1. transfer of one CH₃NC(CH₃)NCH₂ ligand from adsorbed Ir(CH₃NC(CH₃)NCH₂)(CO)₂ onto the Al/Ir-terminated IrAl(110) surface to leave adsorbed Ir(CO)₂: rev-vdW-DF2 dTS(Ir-N), breaking bond 2.79 Å, magnitude of the imaginary frequency at the transition state in the rigid-slab approximation 48 cm^-1, net Bader charge of the adsorbate at the transition state -1.48 e, zero-point energy correction to the forward activation energy -0.02 eV
2. reaction Ir(Me-amd)(CO)* → Ir(CO)* + Me-amd* on Si-terminated IrSi(011) (axes b < a < c), Me-amd: N,N'-dimethylacetamidinate: rev-vdW-DF2 dTS(Ir-N), breaking bond 3.03 Å, magnitude of the imaginary frequency at the transition state in the rigid-slab approximation 33 cm^-1, net Bader charge of the adsorbate at the transition state -1.25 e, zero-point energy correction to the forward activation energy 0.00 eV